| Formula | Case | Method | Remark | ΔE_ads for the molecularly adsorbed state (negative = stable) [eV] |
|---|---|---|---|---|
| bare Ru(0001) | tricarbonyl(trimethylenemethane)ruthenium adsorbed on a full inhibitor layer of butanethiol (bound by BuSH → C4H9S* + ½ H2; 5.7 per nm²), 1.57 nm² cell | rev-vdW-DF2//r2SCAN+rVV10 | not checked against measurements | -0.31 |
| amorphous SiO2 with 4.1 OH per nm² | MoOF4 adsorbed, 1.45 nm² cell | r2SCAN+rVV10 | not checked against measurements; one patch of a glass that a learned potential made; the slab has a lower form | -1.06 |
| amorphous Si3N4 with 4.3 NH2 and 4.3 NH per nm² | (benzene)(1,3-cyclohexadiene)ruthenium adsorbed, 1.16 nm² cell | r2SCAN+rVV10 | not checked against measurements; one patch of a glass that a learned potential made; the slab has a lower form | -0.91 |
| pristine Cu(111) | pentakis(dimethylamido)tantalum adsorbed on a full inhibitor layer of butanethiol (bound by BuSH → C4H9S* + ½ H2; 6.1 per nm²), 1.48 nm² cell | r2SCAN+rVV10 | not checked against measurements | -0.50 |
| pristine W(110) | MoF6 adsorbed on a full inhibitor layer of 3-hexyne (bound by hexyne → C6H9* + ½ H2; 3.4 per nm²), less one molecule per cell,, 1.48 nm² cell | r2SCAN+rVV10 | not checked against measurements | -3.46 |
| amorphous HfO2 surface with an OH density of 6.7 nm⁻² | MoCl5 adsorbed on a full inhibitor layer of acetic acid (bound by AcOH + OH* → C2H3O2* + H2O; 6.7 per nm²), 1.19 nm² cell | r2SCAN+rVV10 | not checked against measurements; one patch of a glass that a learned potential made | -1.37 |
| amorphous Al2O3 surface with an OH density of 7.2 nm⁻² | MoCl5 adsorbed on a full inhibitor layer of acetic acid (bound by AcOH + OH* → C2H3O2* + H2O; 5.4 per nm²), less one molecule per cell,, 1.11 nm² cell | r2SCAN+rVV10 | not checked against measurements; includes a rearrangement of the surface; one patch of a glass that a learned potential made; the reference layer relaxed to a lower form; the slab has a lower form | -1.26 |
| bare TiN(100) | bis(tert-butylimido)bis(dimethylamido)molybdenum adsorbed on a full inhibitor layer of pyridine (bound by pyridine → C5H4N* + ½ H2; 4.5 per nm²), 1.78 nm² cell | r2SCAN+rVV10 | not checked against measurements | -0.71 |
| bare Mo(110) | tricarbonyl(trimethylenemethane)ruthenium adsorbed on a full inhibitor layer of (dimethylamino)trimethylsilane (bound by SiMe3(NMe2) → SiC5H14N* + ½ H2; 2.0 per nm²), less one molecule per cell,, 1.54 nm² cell | r2SCAN+rVV10 | not checked against measurements; the adsorbed molecule has taken so much charge that it has all but reacted | -5.61 |